monoclinic HfO2 (P21/c), Al on Hf's site next to interstitial Cu, charge -1, spin 1/2, about C1 symmetry by DD-PBE0 on HSE06 geometries (remark: this charge is never the stable one) -> net spin on all the Al atoms 0.00 electrons, net spin on all the Cu atoms 0.26 electrons, net spin on all the Hf atoms 0.38 electrons, net spin on all the O atoms 0.37 electrons
InAlP2 (P-4m2) with C on 3.12% of the P sites (6.8×10²⁰ cm⁻³), ordered alloy, periodic array of neutral dopants, at the undoped r2SCAN lattice, no spin-orbit coupling by TASK on r²SCAN geometries (remark: the same calculation in HSE06 missed its lab check) -> optical effective mass (undoped host with as many holes in jellium) 0.651 m_e, unscreened plasma energy (undoped host with as many holes in jellium) 1.20 eV
PdSi (Pnma), rearranged defect that replaces one Si with N by DFT-r2SCAN (remark: may depend on the cell's size) -> relaxation volume (192-site supercell) -0.3 Å³, distance from the defect atom to the nearest Si atom 1.80 Å, Bader charge of the N defect atom -2.48 e
elementary step H$_2$O(ads) + I(ads) → HI(ads) + OH(ads) on NiSi(010) (Ni/Si termination, axes b < a < c) by rev-vdW-DF2 (remark: not checked against measurements) -> reaction energy (each species adsorbed separately) 0.55 eV
(CH3)3CNH2 adsorbed on Mo(110) precovered with 1.1 PhMe per nm², 1.75 nm² cell by RPBE//rev-vdW-DF2 (remark: the same calculation in rev-vdW-DF2 missed its lab check on clean surfaces) -> adsorption energy (negative if bound) -0.16 eV
SiH$_2$Cl$_2$ adsorbed on (112)-oriented, Si-terminated tetragonal WSi$_2$ after prior adsorption of 12.9 O atoms/nm², supercell area of 1.24 nm² by rev-vdW-DF2 (remark: the surface itself rearranges; may include a further rebuilding of the surface) -> net Bader charge on the adsorbate 0.05 e, work function change on adsorption -0.58 eV, highest harmonic wavenumber of the adsorbate 2237 cm-1
h-BN (P63/mmc), Mg on B's site next to interstitial H, at the measured lattice, charge +1, spin 1/2, about C1 symmetry, nucleus: B with 3 N at 1.44 Å, 1.44 Å from the atom with the most spin by DFT-HSE06 -> quadrupole coupling eQVzz/h of ¹¹B 3.74 MHz, field-gradient asymmetry η 0.18, net spin on the atom (in its Voronoi cell) -0.002 electrons, net s spin on the atom (in its PAW sphere) -0.004 electrons, net p spin on the atom (in its PAW sphere) -0.007 electrons
amorphous In-Zn-O with In:Zn = 1:2, In atom (bonded to 6 O at 2.12 to 2.34 Å), non-defective cell, melt-quench realization 6 by LAK on r²SCAN geometries (remark: such values missed their lab check, which had only other elements; a learned potential made the glass; the sign means little, as η is near 1) -> quadrupole coupling C_Q of ¹¹⁵In -103 MHz
H-passivated Si(100)-2×1 surface made up of H–Si–Si–H dimers, band of the Hf-N stretch of N bonded to two C and Hf (mixed with the rock of CH3 bonded to C; skeletal bend at N bonded to two C and Hf; one mode per cell) at the reacting site after the step Si-H* + Hf(NEt2)4 → Si-Hf(NEt2)3* + HNEt2, 1.2 nm² surface cell by DFT-PBEsol (remark: not checked against measurements; the product may have lower forms; rough, from few k-points) -> infrared intensity (per cell, summed over both in-plane directions) 14 km/mol
polar o-HfO$_2$ with 3.12% of the cations replaced by Be and 1.56% of the O sites left vacant as compensation, biaxially strained (0%) (001) film, single Hf$_{31}$BeO$_{63}$ SQS, coherent polarization reversal through the tetragonal structure by r²SCAN+rVV10 (remark: the tetragonal structure is distorted) -> mean travel of the anions relative to the cations 0.539 Å, effective charge of an anion over its travel -1.95 e
gaseous YF, name: yttrium monofluoride by G0W0@ωB97X-D3(BJ)//ωB97X-D3(BJ) (remark: not checked against measurements) -> binding energy of occupied level 1 (counted from the highest, with levels of like energy grouped) 6.5 eV, binding energy of occupied level 2 (counted from the highest, with levels of like energy grouped) 14.5 eV, binding energy of occupied level 3 (counted from the highest, with levels of like energy grouped) 32.5 eV, binding energy of occupied level 4 (counted from the highest, with levels of like energy grouped) 34.5 eV, binding energy of occupied level 5 (counted from the highest, with levels of like energy grouped) 36.8 eV
gas-phase formation of HfClF$_3$ and SnCl$_3$F from HfF$_4$ and SnCl$_4$ via ligand exchange by transition-state theory with Eckart tunneling on PBE0-D3(BJ)//ωB97X-D3(BJ) (remark: not checked against measurements; overstated, as the saddle lies below the reactants) -> log10 of the rate constant in cm³ molecule⁻¹ s⁻¹ (100 °C, high-pressure limit) -16.0, log10 of the rate constant in cm³ molecule⁻¹ s⁻¹ (200 °C, high-pressure limit) -14.5, log10 of the rate constant in cm³ molecule⁻¹ s⁻¹ (300 °C, high-pressure limit) -14.1, log10 of the rate constant in cm³ molecule⁻¹ s⁻¹ (400 °C, high-pressure limit) -14.1
In$_2$O$_3$ (Ia-3) doped on O sites at an atomic ratio Br/(Br + O) = 4.17% (1.9×10²¹ cm⁻³), non-SOC calculation, ordered array of neutral impurities, host at its undoped r2SCAN lattice constants by LAK on r²SCAN geometries (remark: not checked against measurements) -> Fermi level above the conduction band edge (undoped host with as many electrons in rigid bands) 1.654 eV, density of states at the Fermi level (undoped host with as many electrons in rigid bands) 2.4e+21 per eV per cm³
solid Cr(C7H5F3)(C7H5N) (C7H5F3 has SMILES FC(F)(F)c1ccccc1, C7H5N has SMILES N#Cc1ccccc1), crystal of discrete molecules packed in P21/c, 4 f.u. in the primitive cell by rev-vdW-DF2 (remark: this method missed its lab check on differences between like compounds; probably too high, as the crystal has no thermal expansion or disorder) -> sublimation entropy at 298 K and 1 bar 213 J/(mol K)
InAl3P4 (P-43m), interstitial N, an ordered alloy by r²SCAN with HSE06 band edges (remark: a lower state may be missing) -> lowest stable charge -1 e
amorphous In-Ga-O with In:Ga = 1:5, O atom (neighbours Ga at 1.90 Å (which has 4 O), Ga at 1.90 Å (3 O), Ga at 1.97 Å (5 O); 2.42 Å from the defect) at an O vacancy holding one H (charge -1; as H on metal; the missing O was bonded to 3 Ga; nearest metals Ga at 1.7 Å, Ga at 1.8 Å, Ga at 2.2 Å, In at 3.2 Å and Ga at 3.4 Å) by DFT-r2SCAN (remark: not checked against measurements; a learned potential made the glass; metals trap two of the electrons, and in HSE06 such forms are almost never as stable as charge +1; without the cell's charged background, about 0.2 eV higher per unit of positive charge; with the core hole its sign may differ) -> initial-state O 1s binding-energy shift (relative to its element's mean in the defect-free film) 0.53 eV, initial-state O 1s binding-energy shift (relative to the same atom without the defect) 1.32 eV
CH$_3$CH$_2$OH* → CH$_2$CH$_2$OH* + H* on Rh(111) with 2.5 nm⁻² of preadsorbed N,N'-dimethylacetamidinate, 1.57 nm² cell, Me-amd: N,N'-dimethylacetamidinate by RPBE//rev-vdW-DF2 (remark: it binds differently on the clean surface; the clean surface's cell may differ in width) -> energy of the transition state less that on the clean surface, both relative to the gas 0.48 eV
single V atom on unsupported 1H-phase MoSe$_2$ monolayer with one Mo atom removed by HSE06+rVV10 on r²SCAN+rVV10 geometries (remark: the same calculation in r2SCAN+rVV10 missed its lab check) -> binding energy (at its deepest site, against the free atom, positive if bound) 10.48 eV, energy relative to the free atom (at the transition state for passing through) -4.95 eV, energy relative to an adatom on the pristine sheet (at its deepest site) -8.88 eV, energy relative to an adatom on the pristine sheet (at the transition state for passing through) -3.35 eV
SnS-structured monolayer SiTe, uniform polarization reversal at fixed lattice by DFT-PBEsol (remark: not checked against measurements; the gap closes away from the polar form, so it's sensitive to the k-mesh) -> switching barrier 16.05 meV per 4-atom cell
paraguanajuatite (Bi$_2$Se$_3$), chromium substitutional on bismuth (Cr$_{\mathrm{Bi}}$) by DFT-HSE06 (remark: this method missed its lab check) -> only stable charge 0.00 e
reaction Si$_3$H$_8$* → SiH$_3$SiHSiH$_3$* + H* on Ni-terminated δ-Ni$_2$Si(100) (axes b < a < c) precovered with 5.7 CO per nm², supercell area of 1.05 nm² by harmonic transition-state theory on RPBE//rev-vdW-DF2 (remark: the layer rearranges into a higher form than its reference, and a lower one may exist; it may split as it lands) -> log10 of the forward rate constant in s⁻¹ (200 °C) 5.9, log10 of the forward rate constant in s⁻¹ (300 °C) 7.1, log10 of the forward rate constant in s⁻¹ (400 °C) 8.0
hydroxylated monoclinic ZrO$_2$(001) surface (7.5 bridging OH/nm²), Zr atom (in C9H17N2Zr; bonded to 2 N and 5 C, and to 3 O of the surface) of the adsorbed product of the step O-H* + ZrCp(NMe2)3 → O-Zr(C5H5)(NMe2)2* + HNMe2, areal coverage of 0.93 per square nanometer by PBEsol ΔSCF on r²SCAN+rVV10 geometries (remark: its lab check passed, but had no case like this; its calibration, in a metal, may not carry over; the product may have lower forms; less sure for a transition metal in a compound) -> core-level Zr 3d5/2 binding energy (from the vacuum level of the adsorbate-free surface, calibrated to one measured line) 185.71 eV
a-InGaZnO (In:Ga:Zn = 3:2:1), O atom (bonded to 1 In, 2 Ga and 1 Zn at 1.91 to 2.30 Å), non-defective cell, melt-quench realization 5 by LAK on r²SCAN geometries (remark: such values missed their lab check; a learned potential made the glass; the sign means little, as η is near 1) -> quadrupole coupling C_Q of ¹⁷O -3.40 MHz
Si$_{0.5}$Ge$_{0.5}$(100)-(2×1) with the single dangling bond of every dimer atom passivated by H, band of the rock of CH3 bonded to Si (mixed with the antisymmetric Si-C stretch of CH3 bonded to Si; the 2nd highest in wavenumber of 3 such; 2 modes per cell) at the reacting site after the step Si-H* + SiMe3(NMe2) → Si-SiMe3* + HNMe2, 1.2 nm² surface cell by r²SCAN+rVV10 (remark: one random arrangement of the alloy; the product may have lower forms) -> share of the named motion in the band 56 %
OsSi (Pm$\bar{3}$m), free-standing 0.97 nm diameter [110] nanowire, 24 atoms per unit cell, composition Os$_{12}$Si$_{12}$ by RPBE on rescaled r²SCAN geometries -> density of states at the Fermi level 0.376 states/(eV atom)
the third transition state in the aqueous cleavage of the Si-P bond of SiH2(OH)-PH2 (a cluster model of phosphorus-doped silicon) by water (helped by H3PO4), 3 further explicit waters, etchant at 1 mol/L, associative path; at this point: Si-P breaks and 4 H transfers by B3LYP-D4/C-PCM -> Si-P distance (bond to the leaving group) 2.852 Å, magnitude of the imaginary frequency 61 cm-1
beta-Si$_3$N$_4$ (0001) (clean surface), Si atom (in SiH3; bonded to 3 H, and to N of the surface) of reacted Si2H6 (split into SiH2 (on N and Si), H (on Si) and SiH3 (on N and Si)), areal coverage of 0.67 per square nanometer by PBEsol ΔSCF on r²SCAN+rVV10 geometries (remark: not checked against measurements; the surface is metastable, as it has a lower form; other products may be lower) -> core-level Si 2p3/2 binding-energy shift (relative to Si bonded to 3 H and Si in gaseous Si2H6) 0.66 eV
A-La$_2$O$_3$, carbon substitutional on lanthanum (C$_{\mathrm{La}}$), μ$_{tot}$(q = 0) = 1 μB, μ$_{tot}$(q = -1) = 0 μB, q = 0 in a metastable atomic configuration by DD-r²SCAN (remark: it has rearranged away from the named sites; one charge is never the lowest (negative U); such values missed their lab check) -> vertical emission energy if radiative (electron capture at charge 0) 0.91 eV, vertical photoionization energy (electron release from charge -1) 4.87 eV
GaN, fluorine-beryllium pair (F$_{\mathrm{i}}$–Be$_{\mathrm{Ga}}$), lowest-energy configuration for each charge state by DD-r²SCAN (remark: the pair may not be bound; not checked against measurements) -> relaxation volume (charge -2, Fermi level at the valence band top) 5.7 Å³, relaxation volume (charge -2, Fermi level at the conduction band bottom) -6.4 Å³, slope of the formation energy with tensile biaxial strain in the (001) plane (charge -2, Fermi level at the valence band top) 75 meV/%, slope of the formation energy with tensile strain under uniaxial stress along [100] (charge -2, Fermi level at the valence band top, minimum over orientations) 12 meV/%, slope of the formation energy with tensile strain under uniaxial stress along [100] (charge -2, Fermi level at the valence band top, maximum over orientations) 32 meV/%
(N$_2$)_i in amorphous In–Ga–Zn–O (In:Ga:Zn = 5:1:6), sites beside voids, averaged by DD-PBE0 (remark: a learned potential made the glass; not checked against measurements; a lower hop is often missed; one hop doesn't show how mobile it is) -> lowest single-hop barrier (charge 0, N2 moves to another place) 1.74 eV
gas-phase dissociation CoEt(CO)4 → CoEt(CO)3 + CO by PBE0-D3(BJ)//ωB97X-D3(BJ) (remark: not checked against measurements) -> bond dissociation energy at 0 K 1.02 eV
gaseous MoF4(OH), name: tetrafluoro(hydroxo)molybdenum by G0W0@ωB97X-D3(BJ)//ωB97X-D3(BJ) (remark: not checked against measurements) -> binding energy of occupied level 13 (counted from the highest, with levels of like energy grouped) 17.7 eV, binding energy of occupied level 14 (counted from the highest, with levels of like energy grouped) 18.3 eV, binding energy of occupied level 15 (counted from the highest, with levels of like energy grouped) 18.9 eV, binding energy of occupied level 16 (counted from the highest, with levels of like energy grouped) 32.3 eV, binding energy of occupied level 17 (counted from the highest, with levels of like energy grouped) 35.6 eV, binding energy of occupied level 18 (counted from the highest, with levels of like energy grouped) 36.6 eV